When ThTaN₃ [R3c] is calculated with r²SCAN, the formation energy is -1.70 eV atom⁻¹. We ran r²SCAN on CsReBr₄ [P4/mmm] and found that its formation energy is -0.99 eV atom⁻¹. As measured, Cs2Re2Br8 (phase not stated) has a formation enthalpy of -1171 kJ/mol (from heat of oxidation in aqueous bromate, solution calorimetry). We ran r²SCAN+U on KSrCoF₆ [P1̄] and found that its formation energy is -3.08 eV atom⁻¹. When UWN₂ [Pnma] is calculated with r²SCAN, the formation energy is -1.08 eV atom⁻¹. We ran r²SCAN on Na₂SrCuF₇ [Cmmm] and found that its formation energy is -2.89 eV atom⁻¹. We ran r²SCAN+U on KCoCl₃ [R3̄c] and found that its formation energy is -1.53 eV atom⁻¹. We ran HSE06 on Ta₂VO₆ [P4₂/mnm] and found that its formation energy is -2.90 eV atom⁻¹. We ran r²SCAN on CaReN₃ [C2/c] and found that its formation energy is -0.70 eV atom⁻¹. When K2Zn3As3 [P-62m] is calculated with r²SCAN+rVV10, the formation energy is -0.34 eV atom⁻¹. When β-BaZn2As2 [I4/mmm] is calculated with r²SCAN+rVV10, the formation energy is -0.82 eV atom⁻¹. We ran PBE on CrWO4 [P-1] and found that its formation energy is -2.00 eV atom⁻¹. We ran r²SCAN on Na3GaP2 [Ibam] and found that its formation energy is -0.54 eV atom⁻¹.